First-principles data

1. Zn₂SiTe₄ (I4̄2m, no. 121): DFT (r2SCAN) optical dielectric constant calculated with r2SCAN 8.23
2. C4N4S3 (Pbcn): diffusion Monte Carlo on cohesion (with LDA's fixed nodes) DMC atomization energy per atom 4.69 eV/atom
3. (131)-oriented Sc₃SiTe₂ surface (C2/m, no. 12): r2SCAN+rVV10 WF 3.7 eV
4. (101̄)-oriented Y₂GaSn surface (P2₁/m, no. 11): DFT (r2SCAN) surface energy 0.9 J/m²
5. Cu₄O₃ (I4₁/amd, no. 141): DFT (r2SCAN) shear modulus 23.1 GPa, modulus of elasticity in tension 66 GPa
6. yttrium trichloride (C2/m, no. 12): hybrid DFT (HSE06) computed band gap Eg 5.9 eV
7. NdNiO3 (Pnma), (001) surface: DFT (r2SCAN) surface energy 1.5 J/m²
8. (101̄4)-oriented magnesium zirconium trioxide surface (R3̄, no. 148): DFT (r2SCAN) surface energy 1.1 J/m²
9. BaP₈ (P1̄, no. 2): DFT (r2SCAN) formation energy per atom -0.4 eV/atom
10. (101̄0)-oriented Pt₂Si₃ surface (P6₃/mmc, no. 194): DFT-PBEsol surface energy 1.2 J/m²
11. SrCaSi (Pnma, no. 62), start: r²SCAN: GW (G₀W₀@r2SCAN) computed band gap Eg 1.0 eV
12. LiScSn₂ (P4/mmm, no. 123): ab initio molecular dynamics (r2SCAN, at a learned potential's melting point) AIMD crystal volume at the calculated melting temperature 22.90 Å3/atom